Computed values

compound, symmetry, case, experiment, functional, remark, work function Φ [eV]
Ag2Ni3Sn2, C2/m, "(001) surface, 5.0 Å film", -, DFT-PBE, -, 4.1
TaGe2, P6222, "(0001) surface, 4.5 Å film", -, DFT-r2SCAN, -, 4.3
W-Mo compound W₂Mo, "Fmmm, No. 69", "(010) surface, 8.9 Å slab", -, DFT-PBEsol, -, 4.9
In-Sn compound InSn, "P4/mmm, No. 123", "(110) surface, 7.0 Å slab", -, DFT-r2SCAN, -, 4.1
L10 CoPt (110), "P4/mmm, No. 123", 7.5 Å slab, -, DFT-PBEsol, -, 5.2
WMo2, Fmmm, "(010) surface, 4.4 Å film", -, DFT-PBEsol, -, 4.6
C54 titanium disilicide (100), "Fddd, No. 70", 6.0 Å slab, TiSi2 (Fddd): work function 3.95 eV, DFT-PBEsol, -, 4.0
Ni (nickel), -, "(110) surface, 7.3 Å slab", "work function 5.04 eV (fcc, single crystal, (110) face, photoemission)", DFT-PBEsol, -, 4.6
CoCuSi2, Pmc21, "(010) surface, 5.6 Å film", -, DFT-PBEsol, -, 4.1
niobium tungsten chromium nitride (NbWCr₂N₂), "P4/nmm, No. 129", "(100) surface, 7.5 Å slab", -, DFT-PBE, doubtful, 4.3
B2 RuAl, Pm-3m, "(110) surface, 10.5 Å film", -, DFT-PBEsol, -, 4.8
rock salt lutetium monoselenide (110), "Fm3̄m, No. 225", 4.0 Å slab, -, PBE+D4, -, 3.2